PBE0-D3(BJ) gives the gas-phase reaction Ta(iPr)Cl4 → TaCl4 + iPr a Ta-C distance to the leaving ligand in the reactant of 2.143 Å, a total Wiberg-Mayer bond order to the leaving ligand of 0.89, a relaxed force constant of the bond that breaks of 184 N/m, a Bader charge on the leaving ligand in the reactant of -0.29 e and an electronic dissociation energy to unrelaxed fragments of 311 kJ/mol.